First-principles data

| Crystal | Space group | Case | Functional | Remark | Result |
|---|---|---|---|---|---|
| UNi2P2 | I4/mmm | (100) surface, 3.7 Å film | r2SCAN | - | vacuum work function 4.70 eV |
| CuCrGeS4 | C2/m | neutral Ge-on-S antisite (next to 1 Cr, 1 Cu and 2 Ge), 28-atom cell, from the pure elements | r²SCAN+rVV10 | - | E_f 2.84 eV |
| monoclinic Ac2Cu2O5 | C2/m, monoclinic | - | MACE-MPA-0 (machine-learned potential) | - | V/N 15.6 Å³/atom |
| tetragonal Y2Sc2O | P4/mmm, tetragonal | neutral missing Sc atom (14-fold site), 30-atom simulation cell | TM | - | electronic density of states near the Fermi level (within about 0.4 eV) 1.218 states/eV per atom |
| hexagonal LaPt3Cu2 | P6/mmm, hexagonal | neutral native Pt interstitial, 36-atom simulation cell | r2SCAN | - | maximum host-atom displacement 0.635 Å |
| orthorhombic germanium disulfide (GeS2) | Fdd2, orthorhombic | Mn substitutional on Ge (site 1 of 2), 1 out of 12 | MACE-MPA-0 (machine-learned potential) | doubtful: it relaxed to a cell whose proportions differ from the given one's by over 8% | substitutional energy 0.41 eV |
| monoclinic La3Y2ScTe6 | C2/m, monoclinic | neutral Sc-on-Y antisite, relative to the pure elements, supercell of 36 atoms | PBEsol | - | E_f 0.51 eV |
| tetragonal FeSn4 | P4/mcc, tetragonal | - | HSE06 | doubtful: it includes the strain energy of another functional's geometry | formation energy per atom 0.35 eV per atom |
| tetragonal Mg5PdAg4(1 0 1) slab | P4/mmm, tetragonal | thickness t = 12.7 Å | PBEsol | - | surface formation energy 1.23 J m-2 |
| monoclinic Ga5P3As2 | Cm, monoclinic | - | r²SCAN+D3(BJ)-ATM | - | harmonic mean of the directional hole effective masses 0.211 m0 |
| monoclinic Sc5MoN6 | C2/m, monoclinic | - | rev-vdW-DF2 | - | electronic density of states near the Fermi level (within about 0.4 eV) 0.377 states/eV per atom |
| tetragonal TaNbMoMn | P4mm, tetragonal | - | WC | - | electronic density of states near the Fermi level (within about 0.2 eV) 0.715 states/eV per atom; ⟨v_F⟩ 4.502 10⁵ m/s |